DFT results

Crystal; Space group; Case; measured; Method; Remark; Result
LaAuAsH(11-20) surface; No. 156; 10.8 Å thick; -; sX-LDA; -; VBM depth below vacuum 4.4 eV
potassium carbodiimide(100) surface; No. 12; 5.4 Å thick; -; HISS; -; calculated Eg 3.2 eV
CrMn2Pt; No. 123; neutral O interstitial (O_i), cell size N_atoms = 32; -; r2SCAN; doubtful: the cell may not be fully relaxed; total spin magnetic moment of the cell 90.37 μ_B
Fe2CoPt3(010) surface; No. 65; 5.7 Å thick; -; EAM (force field); -; γ_surf 2.6 J/m2
Cd2HgS2Se; No. 119; neutral Hg-on-Cd antisite defect (Hg_Cd), cell size N_atoms = 30; -; HSE06; -; "calculated largest spacing between adjacent energy levels near the Fermi level 1.163 eV; calculated electronic gap between occupied and empty levels 1.163 eV"
Heusler YCu2In(110) surface; -; 6.9 Å thick; -; HSE06; -; E_vac − EF 3.7 eV
Ca2ScAl2Se6; No. 5; -; -; AM05; -; DOS within ~0.4 eV of EF 0.332 states/eV per atom
SrSn2; No. 164; substitutional Pb impurity at the Sn site (Pb_Sn), 1/18 substitution; -; PBEsol; -; substitutional energy 0.3 eV
CsGeSbBr6; No. 149; -; -; PBEsol; -; electron band mass 0.62 m0
PdAsS; No. 198; substitutional Te impurity at the S site (Te_S), 1/8 substitution; -; r²SCAN+SOC; -; DOS within ~0.4 eV of EF 0.408 states/eV per atom
MnCoGe; P63/mmc; -; saturation moment per atom 0.92 μB (Ni2In type); HISS; -; net magnetic moment μ 1.5 μ_B/atom
ordered TaW0.5Mo0.5Se4; No. 156; -; -; r²SCAN+D3(BJ); -; DOS within ~0.4 eV of EF 0.355 states/eV per atom
ordered Sn0.5Ge0.5Te; No. 63; -; -; r²SCAN+rVV10; -; mean separation ⟨d⟩ between tin and its 6 closest neighbors 3.098 Å
Pt5S4Se5Te; P3m1; -; -; HSE06+D3(BJ); -; DOS within ~0.4 eV of EF 0.134 states/eV per atom
La2Pd4InGe3; No. 115; neutral Ge vacancy (V_Ge) (4-fold site), cell size N_atoms = 30; -; HSEsol; -; DOS within ~0.4 eV of EF 0.526 states/eV per atom
CaLa2Ir; -; slab model of the (11-20) surface, roughly 8 angstroms thick, using the ordered phase's crystallographic axes, outermost calcium atoms replaced by strontium; -; HSE06; -; DOS within ~0.2 eV of EF 0.912 states/eV per atom
PbBi2Po4; No. 166; -; -; HISS; -; "calculated minimum direct energy gap 0.361 eV; hole effective mass (harmonic mean over directions) 0.082 m0"
ZrIrAs; No. 44; -; -; SevenNet-l3i5 (machine-learned potential); -; K0 160 GPa
Sn3Si2GeN8; Cm; -; -; HSE06; -; K0 237 GPa
lithium hexafluorozirconate(11-20) surface; No. 162; 7.5 Å thick; -; SevenNet-0 (machine-learned potential); -; γ_surf 0.8 J/m2
Ag2Al; C2/c; (001) surface, 9.2 Å film; -; MGGAC; -; E_vac − EF 4.6 eV
HgB2C8N8; No. 164; two-dimensional crystal, thickness 1 layer; -; r²SCAN+D3(BJ); -; cleaving energy 0.3 J/m2
Au3Ag6In2(100) surface; No. 12; 8.7 Å thick; -; HSE06; -; calculated Eg 0.0 eV
ordered PtNi3Ge1.5Si2.5; No. 6; neutral B interstitial (B_i), 32-atom cell, μi = μi(pure element); -; PBEsol; -; E_form 1.8 eV
tetragonal germanium phosphide; No. 107; neutral P-on-Ge antisite defect (P_Ge), cell size N_atoms = 32; -; r2SCAN; -; DOS within ~0.4 eV of EF 0.223 states/eV per atom
AcAlS3; No. 12; substitutional As impurity at the S site (As_S) (next to 2 Al), 1/18 substitution; -; HSE06; doubtful: it includes the strain energy of another functional's geometry; substitutional energy 2.8 eV
NaGeP(11-20) surface; No. 186; 5.4 Å thick; -; r2SCAN; -; γ_surf 0.5 J/m2
InAl2P3; No. 9; -; -; HSE06; -; mean separation ⟨d⟩ between indium and its 4 closest neighbors 2.540 Å
Hf3RuPd2; P4/mmm; (110) surface, 9.0 Å film; -; r2SCAN; -; γ_surf 1.7 J/m2
RuNi2Al3; P-3m1; Si substituting for Al (next to 6 Ni and 2 Ru), 1 in 18; -; r²SCAN+rVV10; -; substitutional energy 0.4 eV
Na2SiN2; No. 12; -; -; PBEsol; -; K0 42 GPa
RbKNaSb; No. 216; substitutional P impurity at the Sb site (P_Sb), 1/8 substitution; -; PET-OMat-S (machine-learned potential); -; substitutional energy 0.9 eV